Within RPBE//rev-vdW-DF2, the dissociation of adsorbed HCO into adsorbed CH and O on the Al/Co-terminated CoAl(110) surface is found to have an activation barrier relative to the adsorbed reactant of 0.54 eV.
Within ωB97M-V//ωB97X-D3(BJ), gaseous BCl3(PMe3) (name: trichloro(trimethylphosphine)boron) (remark: not checked against measurements; the ion is at best metastable) is found to have a vertical electron detachment energy of the weakly bound anionic fragment complex of 1.81 eV.
Within r²SCAN+rVV10, F2 adsorbed on Ru(0001), with a quarter layer of O in hcp hollows (2×2) (coverage 0.99 per nm², reacted: split into 2 × F (on Ru), 1 F-F bond opened) (remark: not checked against measurements) is found to have an E_ads for reactive adsorption from the gas phase (negative if exothermic) of -6.41 eV.
Within HSE06 ΔSCF on r²SCAN geometries, P_In in zinc-blende InP [F-43m] (charge +2, atom: P with 4 P at 2.25 Å, part of the defect) (remark: such values missed their lab check, which had only other elements; one k-point can split like atoms by about 0.3 eV) is found to have a ΔEB(P 2p) relative to the perfect crystal of 3.83 eV.
a ferroelectric Pca2_1 Hf0.5Zr0.5O2(001) film sandwiched between Ti-terminated TiN(111) electrodes under short-circuit conditions (8 cation planes thick, ordered alloy, rock-salt TiN strained to fit the film, abrupt single-domain model, polarization counted from cubic fluorite, polarized from bottom to top, with one O vacancy between cation planes 6 and 7 from the bottom, on a site that is fourfold in the bulk, one per 79 Å², neutral cell) was studied in RPBE on r²SCAN+rVV10 geometries (remark: not checked against measurements; the film became distorted at an interface), where its formation energy of a vacancy with respect to O2 at 0 K, without correction equals 5.13 eV.
the bond-cleaving attack of HF, accompanied by AcOH, on the Si–N bond of the Si3N4 cluster model Si(NHSiH3)2(OH)-NHSiH3 in water (3 extra explicit H2O, [preassociated etchant] = 1 M, associative mechanism) was studied in ωB97M-V/SMD//B3LYP-D4 (remark: this method missed its lab check; the change with temperature is unreliable; ωB97M-V's Si-N barriers are far below those from measured etch rates), where its free energy of activation ΔG_act (80 °C, max. rise from reactants or any prior minimum) equals 43.3 kJ mol⁻¹ and its log10 of the reaction rate per bond in 1/s from the Eyring equation at 80 °C with the preassociated etchant complex at 1 M equals 6.5.
Within PBEsol on rescaled r²SCAN geometries, Al3Sc [Pm-3m] (remark: not checked against measurements) is found to have a bulk ballistic conductance per unit area along [1-10] at 300 K of 0.576 ×10¹⁵ S/m².
Rh vacancy in RhSi [Pnma] was studied in PBEsol + dilute-defect thermodynamics (remark: the same calculation in r2SCAN missed its lab check on diffusion in compounds), where its effective formation energy at 300 °C in the stoichiometric crystal equals 2.22 eV, its apparent defect formation energy at 300 °C, 0.2 at.% excess Rh equals 3.73 eV and its apparent defect formation energy at 300 °C, 0.2 at.% excess Si equals 0.72 eV.